| compound | symmetry | system | functional | remark | result |
|---|---|---|---|---|---|
| gas-phase dissociative ionization e⁻ + GaH3(py) → GaH3 + pyridine⁺ + 2 e⁻ | - | py: pyridine | CCSD(T)//ωB97X-D3(BJ) | not checked against measurements | thermochemical reaction threshold ΔE(0 K) 10.18 eV |
| removal of one neutral oxygen atom from gaseous Rh(O)H⁻ to leave RhH⁻ | - | - | ωB97M-V//ωB97X-D3(BJ) | not checked against measurements; a ground state's spin is unsure | ΔE_diss(0 K) 4.48 eV |
| isolated neutral Nb–Ag diatomic system | - | lowest electronic state found, relative to the separate atoms | scalar-relativistic Hartree-Fock | not checked against measurements | potential energy of interaction with the atoms 2.2 Å apart 1.931 eV; potential energy of interaction with the atoms 2.4 Å apart 0.676 eV |
| a-InGaZnO4 functionalized with OH at 6.9 groups/nm² | - | O atom (in HOZn; bonded to H and Zn, and to Zn of the surface) of the adsorbed product of the step O-ZnEt* + H2O → O-Zn(OH)* + C2H6 (earlier: ZnEt2 binds at O-H and loses Et as C2H6), coverage 0.86 per nm² | HSE06 ΔSCF on r²SCAN+rVV10 geometries | its lab check passed, but had no case like this; one small patch, and a learned potential made the glass; the surface is metastable, as it has a lower form; the product may have lower forms | binding energy E_b of the oxygen 1s level with respect to the vacuum level of the surface without adsorbates (calibrated to one measured line) 536.70 eV; O 1s binding energy shift relative to the substrate peak 2.17 eV |
| Si(001)-(2×1):H surface (termination intact outside the sites involved) | - | band of the wag of BH2 bonded to Ge and Si (mixed with the bend of SiH bonded to B and two Si; the higher in wavenumber of 2 such; one mode per cell) at the reacting site after the step BH3(g) → BH2* + H* (at the two atoms of one dimer (bare Si and bare Ge)), 2.4 nm² cell | rev-vdW-DF2 | not checked against measurements; the product may have lower forms | absolute IR intensity A per cell (E-field perpendicular to the surface) 2.9 km/mol |
| decomposition of surface-bound CH2CH(CH2)O to surface-bound CH2CHCH2 and oxygen adatom on Mo(110) | - | - | r²SCAN+rVV10//rev-vdW-DF2 | not checked against measurements | reaction energy at infinite separation of the adsorbed species -2.00 eV |
| N2/AlN(10-10) adsorption system with a bare substrate | - | coverage 1.08 per nm², intact | ωB97M-V//r²SCAN+rVV10 | not checked against measurements | energy of adsorption, negative when adsorption is favorable -0.40 eV |
| monoclinic HfO2 | P2_1/c | lead atom occupying a hafnium lattice site (Pb_Hf), net spin 0 μB at charge 0 and 1 μB at charge -1 | DD-r²SCAN | one charge is never the lowest (negative U); such values missed their lab check | lattice relaxation energy in charge state 0, starting from the relaxed structure of charge state -1 1.21 eV; Huang–Rhys factor in charge state 0, starting from the geometry of charge state -1 21; effective mode energy in charge state 0, one-dimensional 0/-1 configuration coordinate 52 meV; lattice relaxation energy in charge state -1, starting from the relaxed structure of charge state 0 1.25 eV; Huang–Rhys factor in charge state -1, starting from the geometry of charge state 0 24; effective mode energy in charge state -1, one-dimensional 0/-1 configuration coordinate 48 meV |
| OH/H2O-terminated GaN(0001) (3:1, one ligand on every top Ga) after HF adsorption at 1.9 nm⁻² | - | reaction HF(g) → HF(surface, split or whole), 1.05 nm² cell | RPBE//r²SCAN+rVV10 | not checked against measurements; the polar slab has an unscreened field; the starting surface has a lower form | coverage-averaged reaction energy, 0 → this coverage -0.77 eV; average reaction energy from 1.0 per nm² to this coverage -0.72 eV |
| an adlayer of NH on Pt(111) | - | 1.29 nm² cell | RPBE//rev-vdW-DF2 | - | adlayer formation energy per adsorbate at 0.8/nm², with gaseous NH3 and H2 as reference states 0.77 eV; adlayer formation energy per adsorbate at 2.3/nm², with gaseous NH3 and H2 as reference states 0.84 eV; adlayer formation energy per adsorbate at 4.7/nm², with gaseous NH3 and H2 as reference states 1.09 eV; adlayer formation energy per adsorbate at 7.0/nm², with gaseous NH3 and H2 as reference states 1.38 eV; adlayer formation energy per adsorbate at 14.8/nm², with gaseous NH3 and H2 as reference states 2.65 eV |
| zinc-blende BP | F-43m | Sn on P's site | DFT-HSE06 | not checked against measurements | acceptor ionization energy (0/-1) 0.46 eV; transition level ε(0/-1) measured down from the CBM 1.50 eV |
| cubic Y2O3 | - | lead atom occupying an yttrium lattice site (Pb_Y), on the 8a site with 6 O neighbours at a mean 2.28 Å | r²SCAN with HSE06 band edges | a charge may not be stable; the carriers may be the host's own; this method missed its lab check | lowest stable net charge -3 e |
| reaction Ru(cod)(CO)3(g) + 4 N2H4(g) → Ru(s) + 8 HCN(g) + 3 CO(g) + 10 H2(g) | - | cod: 1,5-cyclooctadiene | optB88-vdW//rev-vdW-DF2 | this method missed its lab check, putting depositions too far uphill | electronic energy change of the reaction, ΔE 11.60 eV; Gibbs free energy change at 200 °C for gaseous reactants and products each at 1 bar -2.22 eV; Gibbs free energy change at 300 °C for gaseous reactants and products each at 1 bar -4.49 eV; Gibbs free energy change at 400 °C for gaseous reactants and products each at 1 bar -6.79 eV |
| reaction Ti(N(CH3)2)2(Cp)* → Ti(N(CH3)2)(Cp)* + N(CH3)2* on Al-terminated Al3Ti(110) | - | - | rev-vdW-DF2 | this method missed its lab check | intrinsic activation energy of the surface step, from the adsorbed reactant 0.55 eV |
| clean Cu(111) | - | intact adsorbed H2Se, coverage 1.14 per nm² | r²SCAN on r²SCAN+rVV10 geometries | - | Φ (with adsorbate) 4.14 eV |
| substitutional Mo at the Al site 4.3 Å below the Al/Rh-terminated RhAl(110) surface | - | - | RPBE on rescaled rev-vdW-DF2 geometries | the same calculation in rev-vdW-DF2 missed its lab check on pure metals | Mo-for-Al substitution energy vs. solid molybdenum and aluminum 3.37 eV |
| the gas-phase dissociation AlCl2(OSiMe3) → AlCl2 + OSiMe3 | - | - | ωB97M-V//ωB97X-D3(BJ) | not checked against measurements | 0 K bond dissociation energy 5.74 eV |
| wurtzite AlN alloyed with Sr and Ti at 25% and 25% of the cation sites, respectively | - | stress-free, one quasi-random Al24Sr12Ti12N48 cell | DFT-HSE06 | - | low-frequency dielectric constant for E ⊥ c, clamped cell 11.83; static k value along c at fixed strain 14.56 |
| W(CO)5(OH2)⁻(g, loosely bound complex) → W(CO)5⁻(g) + H2O(g) | - | - | ωB97M-V//ωB97X-D3(BJ) | not checked against measurements | ΔE_diss(0 K) 0.27 eV |
| gas-phase dissociation RhCp(chd) → RhCp + chd | - | chd: 1,3-cyclohexadiene | B2GP-PLYP-D3(BJ)//ωB97X-D3(BJ) | not checked against measurements | 0 K bond dissociation energy 3.89 eV |
| isolated neutral Mg–Ni diatomic system | - | lowest electronic state found | scalar-relativistic r²SCAN | - | E_HOMO at R = 0.45 Å -4.51 eV; E_HOMO at R = 0.5 Å -4.15 eV; E_HOMO at R = 0.6 Å -4.05 eV; E_HOMO at R = 0.7 Å -4.10 eV; E_HOMO at R = 0.8 Å -3.68 eV; E_HOMO at R = 0.9 Å -3.36 eV |
| shorted Al0.67Sc0.33N thin-film capacitor (wurtzite structure, (0001) orientation) with ZrB2(0001) electrodes terminated by boron | - | 8 cation planes thick, ordered alloy with zigzag chains of the rarer cation, AlB2-type ZrB2 strained to fit the film, abrupt single-domain model | RPBE on r²SCAN+rVV10 geometries | not checked against measurements | through-thickness electric field in the film (positive along P, negative against it) 5.9 MV/cm |
| gaseous As4⁻ | - | doublet, anion of: tetraarsenic | ωB97X-D3(BJ) | - | harmonic vibrational frequency of mode 1 of 6 (ascending order) 131 cm^-1; harmonic vibrational frequency of mode 2 of 6 (ascending order) 210 cm^-1; harmonic vibrational frequency of mode 3 of 6 (ascending order) 261 cm^-1; harmonic vibrational frequency of mode 4 of 6 (ascending order) 262 cm^-1; harmonic vibrational frequency of mode 5 of 6 (ascending order) 290 cm^-1; harmonic vibrational frequency of mode 6 of 6 (ascending order) 374 cm^-1 |
| 3C-SiC | - | chromium atom occupying a carbon lattice site (Cr_C), charge +1, 3 unpaired electrons, Cr relaxed off the site, like an interstitial beside a vacancy, no free-carrier scattering | r²SCAN + T-matrix and Boltzmann transport | this method missed its lab check on dopants that give free carriers; the defect's scattering is probably a little low; leaves out scattering by the defect's spin or reorientation; may not be converged in the phonon mesh | lattice thermal conductivity (LTC) with 1 × 10^17 defects/cm^3 at room temperature 502 W/m-K; κ_ph (T = 300 K, n_def = 1 × 10¹⁸ cm⁻³) 479 W/m-K; lattice thermal conductivity κ_l (300 K, 1e19 defects/cm³) 364 W/m-K; 300 K lattice thermal conductivity at a defect density of 1E20 cm-3 184 W/m-K |